DFT results

When kesterite-type CZGS is calculated with derived from AMSET without the carriers' screening of phonons (r2SCAN's bands fitted to HSE06's, with spin-orbit coupling), and from the phonons' Boltzmann equation (r2SCAN+rVV10), the figure of merit zT at 600 K and optimal hole doping, with κ$_l$ scaled from its 300 K value is 0.35.
We ran Boltzmann equation in r2SCAN+U on Cu5MgO8 (I-4m2) and found that its proportion of κ$_{lat}$ due to intermode phonon tunnelling at 300 K (Boltzmann transport, r²SCAN+U) is 2.61 % and its mean relative phonon linewidth at 300 K (r2SCAN+U) is 1.2 %.
We ran DFT-r2SCAN on TiTa$_5$C$_6$ (C2/m) and found that its mean imaginary relative permittivity ε″ due to interband transitions in the 800–2500 nm range is 11.2, its ⟨σ$_{abs}$⟩/V over the 700–1350 nm band for a small sphere in H₂O is 5.5 μm² per μm³ and its ⟨σ$_{abs}$⟩/V over the 400–700 nm band for a small sphere in H₂O is 24.5 μm² per μm³.
When Ca$_3$Cr$_2$Si$_4$O$_{14}$ (C2/c) is calculated with DFT-r2SCAN, the total magnetic moment per atom is 0.00 μB/atom.
We ran DFT-r2SCAN on ZnInAlO$_4$ (Cmcm) and found that its cell volume per atom is 11.5 Å³ per atom.
When La$_3$As$_2$Te (C2/m) is calculated with DFT-r2SCAN, the enthalpy of formation is -1.89 eV per atom.
When Mg$_2$ZnBN$_3$ (P6$_3$/mmc) is calculated with phonons at Γ and the response to a field (r2SCAN), the static dielectric constant ε$_s$ (AMSET input) is 8.4 and the effective phonon energy for polar optical scattering is 69 meV.
We ran AMSET without the carriers' screening of phonons (r2SCAN's bands fitted to HSE06's, without spin-orbit coupling) on Ca$_3$SbN (Pm$\bar{3}$m) (temperature: 600, bands: hse06, carriers: holes, doping: 19) and found that its p-type carrier mobility at 600 K computed with AMSET is 36 cm²/(V s), its AMSET hole mobility along the second-best axis at 600 K is 36 cm²/(V s), its Fröhlich scattering fraction for holes in the impurity-free crystal at 600 K is 99 %, its intrinsic hole–polar-phonon scattering rate at 600 K is 139.0 per ps, its μ$_h$ (p = 10¹⁹ cm⁻³, 600 K, AMSET) is 32 cm²/(V s) and its electrical conductivity σ computed with AMSET for 10¹⁹ cm⁻³ hole doping at 600 K is 52 S/cm.